{"formula": "K2HgBrCl3", "sg": "Cm", "xc": "DFT (r2SCAN)", "average nearest-neighbor distance for chlorine atoms [Å]": 2.761, "average nearest-neighbor distance for bromine atoms [Å]": 2.571}
{"formula": "monoclinic silver tetrachloroaurate", "sg": "C2/c, no. 15", "xc": "r2SCAN+D3(BJ)", "average nearest-neighbor distance for chlorine atoms [Å]": 2.308}
{"formula": "monoclinic CaMnBr₄Cl₂", "sg": "C2, no. 5", "xc": "r2SCAN+rVV10", "average nearest-neighbor distance for chlorine atoms [Å]": 2.273, "average nearest-neighbor distance for bromine atoms [Å]": 2.466}
{"formula": "monoclinic Rh₃P₃I₄Cl₂", "sg": "Cm, no. 8", "xc": "r2SCAN+D3(BJ)", "average nearest-neighbor distance for chlorine atoms [Å]": 2.297, "average nearest-neighbor distance for iodine atoms [Å]": 2.597}
{"formula": "triclinic ordered CsGaBr₁.₅Cl₁.₅", "sg": "P1, no. 1", "xc": "DFT-PBEsol", "remark": "doubtful", "average nearest-neighbor distance for chlorine atoms [Å]": 2.246}
{"formula": "orthorhombic Rb₂MgICl₃", "sg": "Immm, no. 71", "xc": "DFT (r2SCAN)", "average nearest-neighbor distance for chlorine atoms [Å]": 2.516}
{"formula": "monoclinic RbTaSI₂Cl₂", "sg": "C2, no. 5", "xc": "DFT-PBEsol", "average nearest-neighbor distance for chlorine atoms [Å]": 2.377, "average nearest-neighbor distance for iodine atoms [Å]": 2.755}
{"formula": "triclinic I₈Br₃Cl", "sg": "P1, no. 1", "xc": "r2SCAN+D3(BJ)", "average nearest-neighbor distance for chlorine atoms [Å]": 2.621}
{"formula": "orthorhombic K₂AuBrCl₃", "sg": "Amm2, no. 38", "xc": "DFT (r2SCAN)", "average nearest-neighbor distance for chlorine atoms [Å]": 2.445}